Calculated properties

Compound; Case; Theory; Remark; Core-level W 4f7/2 binding energy (from the Fermi level, calibrated to one measured line) [eV]; Core-level W 4f7/2 binding-energy shift (relative to the substrate's own line) [eV]
0.5 ML O(3-fold hollow)/W(110)-(2×1); "surface W atom (bonded to 2 O and 10 W, and to O of the adsorbate; 1.1 Å below the adsorbate-free surface's top heavy atom) beside reacted HCOOH (split into CH2O (on W) and O (on W)), at a coverage of 0.88/nm²"; PBEsol ΔSCF on r²SCAN+rVV10 geometries; "its lab check passed, but had no case like this; other products may be lower"; 32.01; 0.62